Calculated properties

Task: estimate the r2SCAN meta-GGA result for a Ge3≡Ge• dangling bond near the GeO₂/Ge(001) interface (0.9 Å into the Ge from interface 1, total charge +1, reaction: Ge-H + H on an anion → bare Ge + H2) (remark: one path at one site in one model; a lower spin state wasn't relaxed; not checked against measurements).
Answer: E_rel of the initial state (ref. neutral DB alone, H₂(g) and one hole at the Ge VB edge) -0.63 eV and energy at the top of the reaction barrier, taking an isolated uncharged dangling bond plus free H₂ plus a hole at the germanium valence-band top as zero 0.61 eV